Computed values

With optB86b-vdW on r²SCAN geometries, we obtain for magnesium replacing aluminum in nickel monoaluminide (Pm-3m) (Δμ<sub>i</sub> ≤ 0 and vacancy E<sub>f</sub> ≥ 0 as the only bounds on the rich limits, no limits from other compounds) (remark: not checked against measurements) a solution energy of Mg under Ni-rich conditions, relative to bulk Mg of -0.42 eV and a solution energy of Mg under Al-rich conditions, relative to bulk Mg of 0.65 eV. With PBEsol on r²SCAN geometries, we obtain for Rh_i in amorphous Al<sub>2</sub>O<sub>3</sub> (+2 charge state, Fermi level at the middle of the gap, averaged over supercells using the most stable site in each) (remark: not checked against measurements; a learned potential made the glass) an insertion energy relative to bulk Rh of 3.75 eV and a dissolution energy with respect to a free Rh atom of -2.93 eV. Calculations on nickel replacing titanium in titanium nitride (Fm-3m) with optB86b-vdW on r²SCAN geometries (remark: not checked against measurements; may not be converged with the cell's size) yield a heat of solution of nickel (references: bulk Ni and bulk Ti) of 4.78 eV. With RPBE on r²SCAN geometries, we obtain for copper replacing zirconium in zirconium carbide (Fm-3m) (remark: not checked against measurements) a heat of solution of copper (references: bulk Cu and bulk Zr) of 6.78 eV. Calculations on one HCl molecule in phosphosilicate glass (PSG) with P:Si = 1:8 (Si<sub>32</sub>P<sub>4</sub>O<sub>74</sub> model) (lowest-energy site in one cell, centered 3.03 Å from the nearest atom of the pristine glass, shortest contact H–O 1.78 Å) with r²SCAN+rVV10 (remark: not checked against measurements; the glass is a bond-switching model; for the intact gas, which may also react with the glass) yield a solution energy (relative to the free gas, negative if bound) of -0.48 eV and a ZPE correction to E<sub>sol</sub> of 0.06 eV. With r²SCAN+rVV10 on rescaled r²SCAN geometries, we obtain for an interstitial fluorine atom in tantalum disilicide (P6<sub>2</sub>22) (energetically most favorable site, gaseous F<sub>2</sub> as the F reservoir) (remark: not checked against measurements) an E<sub>sol</sub> (no ZPE) of 0.85 eV and a heat of solution with the ZPE correction calculated in r2SCAN of 0.89 eV. Calculations on an extra Ca atom in amorphous AlN (charge 0, mean over cells' lowest sites) with DD-PBE0 on r²SCAN geometries (remark: not checked against measurements; a learned potential made the glass) yield a dissolution energy with respect to a free Ca atom of -1.38 eV. With PBEsol on r²SCAN geometries, we obtain for an extra Na atom in amorphous Ta50Si20N30 (relaxed from the largest voids, mean over sites) (remark: not checked against measurements; a learned potential made the glass) an insertion energy relative to bulk Na of 1.42 eV. Calculations on Hf_i in amorphous Ta<sub>2</sub>N (inserted into the largest voids, then relaxed, average over sites) with RPBE on r²SCAN geometries (remark: not checked against measurements; a learned potential made the glass; the glass settled further at some sites) yield an insertion energy relative to bulk Hf of -0.43 eV. Calculations on germanium replacing silicon in molybdenum disilicide (I4/mmm) (Δμ<sub>i</sub> ≤ 0 and vacancy E<sub>f</sub> ≥ 0 as the only bounds on the rich limits, no limits from other compounds) with r²SCAN (remark: not checked against measurements; may not be converged with the cell's size) yield a solution energy of Ge under Mo-rich conditions, relative to bulk Ge of 0.00 eV and a solution energy of Ge under Si-rich conditions, relative to bulk Ge of 0.71 eV. Calculations on an excess Ru atom in BPSG with B:P:Si = 3:2:14 (-1 charge state, Fermi level at the middle of the gap, averaged over supercells using the most stable site in each) with r²SCAN (remark: not checked against measurements; the glass is a bond-switching model) yield an insertion energy relative to bulk Ru of 5.12 eV and a dissolution energy with respect to a free Ru atom of -1.15 eV. Calculations on Sn on Ti's site in TiSi2 (Fddd) (rich limits set by the pure elements or spontaneous vacancies, ignoring other compounds) with optB86b-vdW on r²SCAN geometries (remark: not checked against measurements) yield a solution energy of Sn under Ti-rich conditions, relative to bulk Sn of 4.59 eV and a solution energy of Sn under Si-rich conditions, relative to bulk Sn of 2.94 eV. Calculations on one N2 molecule in organosilicate glass (SiCOH) with CH2 as a quarter of its bridges (modelled as Si32C16O48H32) (at one cell's lowest site, centred 2.76 Å from the nearest atom of the undisturbed glass, closest contact N to H 2.59 Å) with r²SCAN on r²SCAN+rVV10 geometries (remark: not checked against measurements; the glass is a bond-switching model) yield a solution energy (relative to the free gas, negative if bound) of -0.08 eV. With PBEsol on rescaled r²SCAN geometries, we obtain for the bound F–vacancy pair, with the vacancy on the Si site, in nickel monosilicide (Pnma) (F uptake from HF with H<sub>2</sub> evolution, at a site bordered by 3 Ni, counting the cost of creating the vacancy by moving one Si to its elemental phase) (remark: not checked against measurements) an E<sub>sol</sub> (no ZPE) of 3.33 eV and a heat of solution with the ZPE correction calculated in r2SCAN of 3.26 eV. With r²SCAN, we obtain for the bound B–vacancy pair, with the vacancy on the Ru site, in ruthenium aluminide (Pm-3m) (7 Ru and 1 Al around B, one Al hop giving V_Al + Al_Ru, vacancy E<sub>f</sub> included, B uptake from B<sub>2</sub>H<sub>6</sub> with H<sub>2</sub> evolution, removed Ru relative to its elemental phase) (remark: not checked against measurements) an E<sub>sol</sub> (no ZPE) of 1.96 eV and a dissolution energy including zero-point vibrational energy of 1.57 eV. With RPBE on r²SCAN geometries, we obtain for an interstitial tungsten atom in diniobium nitride (P-31m) (remark: not checked against measurements; a lower, disordered structure isn't counted; it pushes an atom of N off its site) an E<sub>sol</sub>(W) vs. bulk W of 7.43 eV. With PBEsol on rescaled r²SCAN geometries, we obtain for the bound O–vacancy pair, with the vacancy on the Si site, in iridium monosilicide (Pnma) (O coordinated by 2 Si and 1 Ir, vacancy formation energy included, O referenced to O<sub>2</sub> gas and removed Si to elemental Si) (remark: not checked against measurements) an E<sub>sol</sub> (no ZPE) of 2.53 eV and a heat of solution with the ZPE correction calculated in r2SCAN of 2.55 eV. Calculations on a single Rh impurity in hydrogenated a-SiC with 42% H (+3 charge state, Fermi level at the middle of the gap, averaged over supercells using the most stable site in each) with DD-PBE0 on r²SCAN geometries (remark: not checked against measurements; the glass is a bond-switching model) yield a dissolution energy with respect to a free Rh atom of 0.79 eV. Calculations on one H2 molecule in amorphous Si<sub>44</sub>O<sub>66</sub> cell representing SiOₓ at x = 1.5 (lowest-energy site in one cell, centered 2.84 Å from the nearest atom of the pristine glass, shortest contact H–O 2.54 Å) with PBE0-D3(BJ) on r²SCAN+rVV10 geometries (remark: not checked against measurements; the glass is a bond-switching model) yield a solution energy (relative to the free gas, negative if bound) of -0.15 eV. With r²SCAN, we obtain for an extra Cu atom in amorphous La2Hf2O7 (charge +2, Fermi level at mid-gap, mean over cells' lowest sites) (remark: not checked against measurements; a learned potential made the glass) an insertion energy relative to bulk Cu of 1.83 eV and a dissolution energy with respect to a free Cu atom of -2.07 eV. With r²SCAN+rVV10 on r²SCAN geometries, we obtain for an extra Ru atom in amorphous Al3O3N (charge +2, Fermi level at mid-gap, mean over cells' lowest sites) (remark: not checked against measurements; a learned potential made the glass) an insertion energy relative to bulk Ru of 3.84 eV and a dissolution energy with respect to a free Ru atom of -2.83 eV. Calculations on germanium replacing titanium in titanium trialuminide (I4/mmm) (Δμ<sub>i</sub> ≤ 0 and vacancy E<sub>f</sub> ≥ 0 as the only bounds on the rich limits, no limits from other compounds) with RPBE on r²SCAN geometries (remark: not checked against measurements) yield a solution energy of Ge under Ti-rich conditions, relative to bulk Ge of 2.60 eV and a solution energy of Ge under Al-rich conditions, relative to bulk Ge of 1.04 eV. Calculations on one H2 molecule in non-crystalline SiO<sub>2</sub> of normal mass density from a bond-switching simulation (lowest-energy site in one cell, centered 3.06 Å from the nearest atom of the pristine glass, shortest contact H–O 2.77 Å) with rev-vdW-DF2 on r²SCAN+rVV10 geometries (remark: not checked against measurements; the glass is a bond-switching model) yield a solution energy (relative to the free gas, negative if bound) of -0.14 eV. Calculations on an interstitial copper atom in tantalum nitride (Ta<sub>4</sub>N<sub>3</sub>) (I4/mmm) (chemically ordered alloy) with optB86b-vdW on r²SCAN geometries (remark: not checked against measurements) yield an E<sub>sol</sub>(Cu) vs. bulk Cu of 3.18 eV.